PET-OMat-S (machine-learned potential) run on Ba4Ir2CuAu [Pm, #6] finished: mixing energy relative to Ba2IrCu and Ba2IrAu in the R3m structure = 8.641 meV/atom
PET-OMat-S (machine-learned potential) run on Ba8Ir4Cu3Au [R3m, #160] finished: mixing energy relative to Ba2IrCu and Ba2IrAu in the R3m structure = 6.065 meV/atom